5-layer stack of WSe2 in AbA BcB CaC BcB AbA stacking, stacking listed bottom to top, anions in uppercase; optB86b-vdW (remark: not checked against measurements); interlayer distance between the facing atomic planes of layers 1 and 2 from the bottom 3.197 Å; interlayer distance between the facing atomic planes of layers 2 and 3 from the bottom 3.196 Å; interlayer distance between the facing atomic planes of layers 3 and 4 from the bottom 3.196 Å; interlayer distance between the facing atomic planes of layers 4 and 5 from the bottom 3.197 Å
a 4-layer stack of BN in Ab Bc Cb Ac stacking, sites lettered from the bottom, anions in capitals; LDA (remark: not checked against measurements); interlayer distance between the facing atomic planes of layers 1 and 2 from the bottom 3.228 Å; interlayer distance between the facing atomic planes of layers 2 and 3 from the bottom 3.260 Å; interlayer distance between the facing atomic planes of layers 3 and 4 from the bottom 3.228 Å
a stack of MoS2, MoS2 and WS2 (bottom to top) in AbA BaB AcA stacking, sites lettered from the bottom, anions in capitals, strained to a common lattice; optB86b-vdW (remark: not checked against measurements); interlayer distance between the facing atomic planes of layers 1 and 2 from the bottom 3.056 Å; interlayer distance between the facing atomic planes of layers 2 and 3 from the bottom 3.056 Å
5-ML MoS2 with AbA/CaC/AcA/CaC/AbA interlayer registry, stacking listed bottom to top, anions in uppercase; r2SCAN+rVV10; interlayer distance between the facing atomic planes of layers 1 and 2 from the bottom 3.098 Å; interlayer distance between the facing atomic planes of layers 2 and 3 from the bottom 3.109 Å; interlayer distance between the facing atomic planes of layers 3 and 4 from the bottom 3.109 Å; interlayer distance between the facing atomic planes of layers 4 and 5 from the bottom 3.098 Å